1. VBaF₆ [No. 148]: WC (remark: doubtful: it includes the strain energy of another functional's geometry) E_form -3.42 eV atom⁻¹
2. Mg₂SrP₂O₈ [No. 147]: HSE06 E_form -2.84 eV atom⁻¹
3. Zn2MgCdS3Se [Pm]: HSE06 E_form -1.01 eV atom⁻¹
4. Cu₂AuRh [No. 123]: rVV10 (remark: doubtful: it includes the strain energy of another functional's geometry) E_form 0.08 eV atom⁻¹
5. Ni₂Pt₃Co₂ [No. 160]: r2SCAN (remark: doubtful: it includes the strain energy of another functional's geometry) E_form 0.00 eV atom⁻¹
6. Sb₂OS₂ [No. 12]: WC E_form -0.69 eV atom⁻¹
7. CaO2 [C2/c]: PBEsol E_form -2.06 eV atom⁻¹ [experiment: CaO2 (C11, I4/mmm): formation enthalpy -652.7 kJ/mol, or -2.255 eV/atom (298.15 K)]
8. Sn2PtSe6 [P-31m]: LDA (remark: doubtful: it includes the strain energy of another functional's geometry) E_form -0.38 eV atom⁻¹